1. Cd2HgZnS4 (P3m1), P3m1 order with 10% unlike pairs: PBE0@PBE calculated Eg 2.3 eV
2. ordered Mg0.25Cd0.25Zn0.5S (P3m1, No. 156): PBE0@PBE calculated Eg 3.5 eV
3. CoCu3 (R-3m, No. 166), (11-20) in-plane biaxial strain of -4.5%, no out-of-plane cell relaxation: PBEsol calculated Eg 0.0 eV
4. InGa3Al2N6 (P-4m2): PBE calculated Eg 1.4 eV
5. Cd2SnGeO6 (R3), +2.4% biaxial strain in the (0001) plane: HSE06@PBE calculated Eg 2.3 eV
6. Pb3SO6 (P21/m, No. 11): PBEsol calculated Eg 2.8 eV
7. rock-salt LiCl, under biaxial strain of +2% in the (110) plane: GW (G0W0@PBE) calculated Eg 9.0 eV; vs experiment: unstrained LiCl (NaCl structure, Fm-3m): band gap = 9.4 eV
8. K2WCl6 (Fm-3m, No. 225): PBEsol calculated Eg 0.0 eV
9. trirutile Ta2VO6, ↑↓↑↓ spin stacking of (001) planes: LDA (VWN) calculated Eg 0.0 eV
10. 4H-SiC: LDA calculated Eg 2.2 eV; vs experiment: band gap = 3.26 eV (4H, below 5 K)
11. high quartz (SiO2), [1-100] axis strained uniaxially by +1.5%: HSE06@PBE calculated Eg 7.4 eV; vs experiment: unstrained SiO2 (α-quartz, P3121): band gap = 8.9 eV
12. FeAsS (P21/c, No. 14), +6.75% [100]/[010] shear strain: HSE06 (remark: doubtful: the step to a band edge, which was taken from another method's bands, may not hold here) calculated Eg 1.5 eV; vs experiment: unstrained FeAsS (P21/c): band gap = 0.78 eV